DFT results

MgTiNb2O8 in C2, No. 5, point defect Ge_Nb (8-fold site), 1 in 4 by PBEsol+U -> net spin moment of the cell 1 μB, largest spin moment on one atom 0.207 μB
Ba3SiO5 in I4/mcm, Mn substituting for Si, 1 in 4 by r2SCAN -> net spin moment of the cell 3 μB, largest spin moment on one atom 2.348 μB
ordered TiPtGe0.6Si0.4 in R3m, No. 160, point defect Au_Pt (site 2 of 5), 20% Au by BLYP -> net spin moment of the cell 0.916 μB, largest spin moment on one atom 0.700 μB
CsSiTe3 in Cc, No. 9, point defect I_Te (site 2 of 6), 1 in 24 by r²SCAN+D3(BJ) -> net spin moment of the cell 1 μB, largest spin moment on one atom 0.237 μB
ordered Ga0.25Al0.75P0.5As0.5 in P-4m2, No. 115, neutral point defect Al_As, 32-atom cell by TASK (remark: doubtful: the moment doesn't fit the electron count, so bands are partly filled on this k-mesh) -> net spin moment of the cell 0.667 μB, largest spin moment on one atom 0.077 μB
ilmenite-type ZnTiO3 in R-3, In substituting for Zn, 1 in 8 by vdW-DF2 -> net spin moment of the cell 0.994 μB, largest spin moment on one atom 0.115 μB
zinc-blende InAs in F-43m, Ti substituting for In, 1 in 16 by r²SCAN+D3(BJ) (remark: doubtful: the run may have ended in a false, metastable or unconverged electronic or spin state) -> net spin moment of the cell 0.926 μB, largest spin moment on one atom 0.792 μB
CuAu-ordered CuInS2 in P-4m2, Ti substituting for In, 1 in 8 by r2SCAN -> net spin moment of the cell 1 μB, largest spin moment on one atom 0.790 μB
bismuth(I) bromide in P-1, No. 2, point defect Pb_Bi (site 1 of 4), 1 in 16 by LDA -> net spin moment of the cell 0.944 μB, largest spin moment on one atom 0.261 μB
KBaVF6 in P3m1, neutral Li interstitial, 27-atom cell by PBEsol+U -> net spin moment of the cell 7 μB, largest spin moment on one atom 2.327 μB
K2Ag2ZrTe4 in C222, No. 21, point defect Nb_Zr, 1 in 4 by PBEsol (remark: doubtful: the moment doesn't fit the electron count, so bands are partly filled on this k-mesh) -> net spin moment of the cell 0.500 μB, largest spin moment on one atom 0.302 μB
potassium trifluorostannate(II) in R-3, No. 148, point defect O_F, 16.7% O by N12 -> net spin moment of the cell 1 μB, largest spin moment on one atom 0.323 μB
layered antiperovskite Na4OI2, point defect Te_I, 1 in 10 by PBEsol -> net spin moment of the cell 1 μB, largest spin moment on one atom 0.270 μB
Cu5ZnO8 in I-4m2, No. 119, point defect Ni_Cu (4-fold site), 1 in 10 by HSE06 (remark: doubtful) -> net spin moment of the cell 13 μB, largest spin moment on one atom 1.962 μB
ScHf2N3 in P-3m1, No. 164, vanadium dopant on a hafnium site, 1 in 8 by HISS -> net spin moment of the cell 2.278 μB, largest spin moment on one atom 2.251 μB
Na2CdSnTe4 in I-4, No. 82, point defect Bi_Sn, 1 in 4 by TASK -> net spin moment of the cell 0.997 μB, largest spin moment on one atom 0.136 μB